Simulation summary

Task: estimate the MACE-MPA-0 (machine-learned potential) result for a neutral C-on-Al antisite in LaMn2Al2C (space group P4/mmm) (24-atom cell, from the pure elements).
Answer: ΔE_f 1.7 eV

Task: estimate the GGA-PBEsol result for the neutral silicon vacancy (VSi) (site 1 of 3) in ordered Si0.5Ge0.125Sn0.375 (space group Amm2, no. 38) (32-atom supercell, referenced to the pure elements).
Answer: ΔE_f 1.3 eV

Task: estimate the GGA-PBEsol result for neutral indium on the gallium site (InGa) (site 1 of 4) in ordered In0.125Ga0.5Al0.375N (space group P3m1, no. 156) (48-atom supercell, referenced to the pure elements).
Answer: ΔE_f 1.6 eV

Task: estimate the SevenNet-0 (machine-learned potential) result for the neutral hafnium vacancy (VHf) (next to 3 C and 3 N) in CrHfCN (space group P3m1, no. 156) (48-atom supercell, referenced to the pure elements).
Answer: ΔE_f 4.5 eV

Task: estimate the vdW-DF-cx result for the neutral tellurium vacancy (VTe) (site 3 of 3) in Pb6SeTe5 (space group Pmmm, no. 47) (24-atom supercell, referenced to the pure elements) (remark: doubtful: it includes the strain energy of another functional's geometry).
Answer: ΔE_f 2.4 eV

Q: What does r²SCAN give for a neutral Zr interstitial in Ba3ZrTa2O9 (space group P4/mmm) (30-atom cell, from the pure elements)?
A: The ΔE_f is 7.4 eV.

Q: What does r2SCAN+D3(BJ) give for the neutral indium vacancy (VIn) in Sc4IrCu2In (space group R-3m, no. 166) (32-atom supercell, referenced to the pure elements)?
A: The ΔE_f is 2.0 eV.

Q: What does r²SCAN give for neutral hafnium on the niobium site (HfNb) in HfTa2NbN4 (space group P3m1, no. 156) (32-atom supercell, referenced to the pure elements) (remark: doubtful)?
A: The ΔE_f is -1.2 eV.

Task: estimate the SCAN+rVV10 result for the neutral tellurium vacancy (VTe) (site 2 of 2) in ordered MoS0.25Se1.25Te0.5 (space group P3m1, no. 156) (36-atom supercell, referenced to the pure elements) (remark: doubtful: it includes the strain energy of another functional's geometry).
Answer: ΔE_f 2.2 eV

Task: estimate the GGA-PBEsol result for the neutral zinc vacancy (VZn) in ZrAuZn4 (space group P6/mmm, no. 191) (36-atom supercell, referenced to the pure elements).
Answer: ΔE_f 0.5 eV

Q: What does GGA-PBEsol give for the neutral yttrium vacancy (VY) (site 3 of 3) in Y7Pt3 (space group P63mc, no. 186) (Pt-rich environment, 40 atoms per supercell)?
A: The ΔE_f is 0.7 eV.

Q: What does PET-OMat-S (machine-learned potential) give for the neutral sulfur vacancy (VS) (2-fold site) in TlHfS2F (space group P21/m, no. 11) (30-atom supercell, referenced to the pure elements)?
A: The ΔE_f is 3.6 eV.

Task: estimate the r2SCAN+D3(BJ) result for the neutral nitrogen vacancy (VN) (site 2 of 3) in Ti5NbC3N3 (space group P3m1, no. 156) (48-atom supercell, referenced to the pure elements) (remark: doubtful).
Answer: ΔE_f 2.3 eV

Q: What does HSE06 give for neutral aluminum on the silicon site (AlSi) (site 2 of 3) in Co3AlSi5 (space group P-1, no. 2) (36-atom supercell, referenced to the pure elements) (remark: doubtful: it includes the strain energy of another functional's geometry)?
A: The ΔE_f is 0.2 eV.

Task: estimate the r2SCAN+D3(BJ)-ATM result for neutral yttrium on the scandium site (YSc) (site 3 of 5) in Y3Sc5N8 (space group Pm, no. 6) (32-atom supercell, referenced to the pure elements).
Answer: ΔE_f 0.6 eV

Task: estimate the rMS-RPBEl result for neutral manganese on the zinc site (MnZn) in Mn2ZnC (space group P63/mmc, no. 194) (32-atom supercell, referenced to the pure elements) (remark: doubtful: it includes the strain energy of another functional's geometry).
Answer: ΔE_f 0.5 eV

Q: What does GGA-PBEsol give for a neutral Pb-on-Ca antisite in Sr2CaPbSe4 (space group P2/m) (32-atom cell, from the pure elements)?
A: The ΔE_f is 3.0 eV.

Task: estimate the GGA-PBEsol result for a neutral Mg vacancy (site 2 of 2) in Mg4SnSiO8 (space group P3m1) (42-atom cell, from the pure elements).
Answer: ΔE_f 10.2 eV

Task: estimate the PET-MAD-S 1.6 (machine-learned potential) result for the neutral titanium vacancy (VTi) in Mg2TiRh4In (space group P4/mmm, no. 123) (32-atom supercell, referenced to the pure elements).
Answer: ΔE_f 4.3 eV

Q: What does PET-OMat-S (machine-learned potential) give for the neutral selenium vacancy (VSe) (site 2 of 2) in ordered CdS0.5Se0.5 (space group Pmm2, no. 25) (24-atom supercell, referenced to the pure elements)?
A: The ΔE_f is 2.6 eV.

Task: estimate the rev-vdW-DF2 result for the neutral barium vacancy (VBa) in BaMg6Sn2 (space group P4/mmm, no. 123) (36-atom supercell, referenced to the pure elements) (remark: doubtful: it includes the strain energy of another functional's geometry).
Answer: ΔE_f 3.2 eV

Q: What does PET-MAD-S 1.6 (machine-learned potential) give for a neutral B interstitial in UBC (space group Cmcm) (24-atom cell, from the pure elements)?
A: The ΔE_f is 1.5 eV.

Q: What does GGA-PBEsol give for a neutral Ta vacancy (next to 8 Mo) in Ta4Mo3Ir (space group Pmmm) (32-atom cell, from the pure elements)?
A: The ΔE_f is 5.2 eV.

Task: estimate the rev-vdW-DF2 result for the neutral sulfur vacancy (VS) (site 1 of 4) in HfSn3S4Se4 (space group P3m1, no. 156) (36-atom supercell, referenced to the pure elements) (remark: doubtful).
Answer: ΔE_f 4.0 eV

Task: estimate the MACE-MPA-0 (machine-learned potential) result for the neutral tellurium vacancy (VTe) (4-fold site) in NbCoTe2 (space group P3m1, no. 156) (36-atom supercell, referenced to the pure elements) (remark: doubtful: it includes the strain energy of another functional's geometry).
Answer: ΔE_f 2.3 eV

Task: estimate the vdW-DF3-opt2 result for the neutral titanium vacancy (Vac_Ti) (next to 1 Ge and 4 Si) in ordered TiVGe0.5Si0.5 (space group P4mm, no. 99) (24-atom supercell, referenced to the pure elements).
Answer: ΔE_f 3.9 eV

Task: estimate the r2SCAN-L result for neutral tungsten on the selenium site (W_Se) (next to 2 Mo and 1 V) in WMo2VSe8 (space group Pmm2, no. 25) (24-atom supercell, referenced to the pure elements) (remark: doubtful: it includes the strain energy of another functional's geometry).
Answer: ΔE_f 4.0 eV

Q: What does GGA-PBEsol give for the neutral tellurium vacancy (VTe) (next to 1 Cd, 1 Hg and 2 Mg) in ordered Mg0.25Cd0.5Hg0.25Te (space group Pm, no. 6) (32-atom supercell, referenced to the pure elements)?
A: The ΔE_f is 2.1 eV.

Task: estimate the HSE06 result for the neutral silicon self-interstitial (Si_i) in Sc2SiS (space group Cmcm, no. 63) (32-atom supercell, referenced to the pure elements) (remark: doubtful: it includes the strain energy of another functional's geometry).
Answer: ΔE_f 4.3 eV

Q: What does GGA-PBEsol give for the neutral tin vacancy (VSn) in Y3RuAl3Sn2 (space group P31m, no. 157) (27-atom supercell, referenced to the pure elements)?
A: The ΔE_f is 2.5 eV.

Q: What does r²SCAN give for neutral carbon in an interstitial position (C_i) in VAu (space group P4/nmm, no. 129) (32-atom supercell, referenced to the pure elements)?
A: The ΔE_f is 3.1 eV.

Task: estimate the r²SCAN result for neutral fluorine in an interstitial position (F_i) in In5GaP3As3 (space group Cm, no. 8) (36-atom supercell, referenced to the pure elements).
Answer: ΔE_f -2.3 eV